| formula | space group | system | functional | electron affinity [eV] |
|---|---|---|---|---|
| BeGeN<sub>2</sub> (100) | Pna2<sub>1</sub> | terminated by BeGeN<sub>2</sub> over BeGeN<sub>2</sub>, from the bulk band edges | r2SCAN | 2.06 |